DFT results

PBEsol predicts that Mn$_{2}$Fe (space group C2/c) has an electronic density of states near the Fermi level (within about 0.2 eV) of 1.082 states/eV per atom.

PBEsol gives the SrMgAgZn (11$\bar{2}$0) surface (space group R3m) (9.3 Å film) an electronic density of states near the Fermi level (within about 0.2 eV) of 0.711 states/eV per atom.

HSE06 predicts that the LaAuCuGa$_{2}$ (110) surface (space group P4/nmm) (8.7 Å film) (remark: doubtful) has an electronic density of states near the Fermi level (within about 0.2 eV) of 0.384 states/eV per atom.

r²SCAN predicts that CoPd$_{2}$Ni$_{4}$ (space group R3m) has an electronic density of states near the Fermi level (within about 0.2 eV) of 0.890 states/eV per atom, a degree of spin polarisation around E$_{F}$ of -67.09 % and a maximum site-projected spin moment of 2.085 μB.